Relaxed structures from a DFT study of Ru on Ga's site in Ga3AlAs4 (P-43m)

They can include metastable forms and reference structures, such as a clean host or a free molecule. Learned potentials proposed many of the starting structures, and made any amorphous part.

A periodic cell (Al6As24Ga17Ru, charge -1), relaxed in DD-RSH-CAM:
48
Lattice="-5.6712 -5.6712 5.6712 -5.6712 5.6712 5.6712 -5.6712 0 -11.3425" pbc="T T T"
As -7.068 -1.34 -9.912
Ga -8.496 0.08 -8.46
As -7.192 1.561 -6.977
Ga -8.399 -2.815 -5.788
Al -11.305 -5.59 -5.661
Al -5.709 0.082 -5.68
Al -11.349 -0.07 -5.609
Ga -8.611 2.856 -5.556
As -9.815 -4.114 -4.366
As -7.072 -1.395 -4.281
As -9.977 1.391 -4.2
As -12.607 -1.581 -4.127
Ga -14.109 -0.087 -2.858
Ru -11.338 -3.143 -2.837
Ga -8.571 -0.087 -2.815
Ga -2.833 0.002 -2.836
Ga -5.677 2.835 -2.825
Ga -11.341 2.865 -2.834
As -10.074 -1.58 -1.544
As -12.703 1.389 -1.47
As -7.072 -4.247 -1.403
As -15.61 -1.394 -1.39
As -4.259 -1.42 -1.414
As -7.128 1.394 -1.435
As -9.943 4.332 -1.428
Al -11.331 -0.07 -0.06
Ga -8.548 -2.811 -0.046
Al -5.683 0.014 -0.01
Ga -8.525 2.863 -0.028
As -9.916 -4.242 1.421
As -12.762 -1.397 1.434
As -7.098 -1.411 1.394
As -9.933 1.392 1.371
As -4.265 1.423 1.404
As -7.078 4.25 1.416
Ga -5.66 -2.836 2.824
Ga -8.504 0.012 2.835
Ga -14.184 0.079 2.793
Ga -11.344 2.831 2.809
Ga -5.664 2.829 2.862
As -4.249 -1.397 4.241
As -7.092 -4.24 4.25
As -9.913 -1.41 4.277
As -7.074 1.39 4.301
Ga -8.462 -2.809 5.716
Al -11.328 0.014 5.682
Ga -8.484 2.863 5.698
As -9.881 1.395 7.106

A periodic cell (Al6As24Ga17Ru, charge -2, net moment 1 μB), relaxed in DD-RSH-CAM with forces of up to 0.12 eV/Å left:
48
Lattice="-5.6712 -5.6712 5.6712 -5.6712 5.6712 5.6712 -5.6712 0 -11.3425" pbc="T T T"
As -7.069 -1.346 -9.916
Ga -8.493 0.078 -8.457
As -9.905 -1.398 -7.081
As -7.154 1.53 -7.015
Al -11.296 -5.6 -5.665
Ga -8.42 -2.856 -5.749
Al -5.713 0.072 -5.687
Al -11.38 -0.076 -5.617
Ga -8.594 2.819 -5.605
As -9.859 -4.145 -4.337
As -7.073 -1.402 -4.274
As -12.68 -1.574 -4.193
As -9.974 1.372 -4.21
Ga -14.119 -0.087 -2.892
Ru -11.342 -3.049 -2.841
Ga -5.678 -2.829 -2.843
Ga -8.566 -0.093 -2.789
Ga -2.834 0.008 -2.84
Ga -11.34 2.85 -2.84
As -10.013 -1.57 -1.478
As -12.705 1.373 -1.471
As -7.09 -4.24 -1.401
As -4.259 -1.404 -1.403
As -7.112 1.416 -1.445
As -9.941 4.328 -1.438
Al -11.302 -0.069 -0.056
Ga -8.513 -2.774 -0.009
Al -5.688 0.029 -0.001
Ga -8.528 2.866 -0.038
As -9.91 -4.245 1.407
As -12.775 -1.403 1.401
As -7.068 -1.396 1.437
As -9.941 1.421 1.384
As -4.254 1.43 1.391
As -7.083 4.266 1.395
Ga -11.359 -2.827 2.806
Ga -8.507 0.036 2.832
Ga -14.186 0.077 2.77
Ga -5.665 2.839 2.834
Ga -5.651 -2.824 2.855
As -9.945 -1.398 4.229
As -7.099 -4.244 4.254
As -7.068 1.414 4.283
As -4.271 4.268 4.261
Ga -8.498 -2.777 5.668
Al -11.328 0.029 5.663
Ga -8.484 2.865 5.696
As -9.903 1.417 7.105

A periodic cell (Al6As24Ga17Ru, charge -2, net moment 3 μB), relaxed in DD-RSH-CAM with forces of up to 0.13 eV/Å left:
48
Lattice="-5.6712 -5.6712 5.6712 -5.6712 5.6712 5.6712 -5.6712 0 -11.3425" pbc="T T T"
Ga -8.498 -0.004 -8.448
As -9.941 -1.426 -7.055
As -7.084 1.407 -7.084
Ga -8.505 -2.882 -5.658
Al -5.723 -0.006 -5.683
Ga -8.507 2.788 -5.695
As -9.929 -4.261 -4.265
As -12.739 -1.413 -4.257
As -4.252 1.403 -4.29
As -7.093 -1.425 -4.236
As -9.939 1.409 -4.249
Ru -11.344 -2.841 -2.84
Ga -5.691 -2.832 -2.807
Ga -8.527 -0.012 -2.798
Ga -2.837 0.013 -2.84
Ga -11.341 2.838 -2.84
As -7.116 -4.266 -1.413
As -9.946 -1.414 -1.426
As -4.263 -1.395 -1.402
As -12.742 1.41 -1.431
As -7.062 1.438 -1.433
As -9.924 4.272 -1.417
Ga -8.522 -2.778 -0.018
Al -16.961 -0.004 0.005
Al -11.303 -0.001 -0.023
Al -5.677 0.025 0.013
Ga -8.51 2.844 -0.015
As -12.743 -1.427 1.375
As -7.078 -1.407 1.432
As -1.416 -1.4 1.409
As -9.944 1.444 1.427
As -4.224 1.406 1.406
As -7.081 4.277 1.395
Ga -11.331 -2.829 2.793
Ga -14.185 -0.004 2.767
Ga -8.506 0.03 2.831
Ga -5.651 2.841 2.798
Ga -5.681 -2.829 2.869
As -9.935 -1.405 4.231
As -7.067 1.444 4.234
As -7.088 -4.27 4.279
Ga -8.489 -2.779 5.677
Al -11.337 0.023 5.652
Al -5.709 -0.001 5.685
Ga -8.501 2.844 5.675
As -9.949 1.439 7.093
Ga -8.484 -0.01 8.459
As -9.919 -1.425 9.899
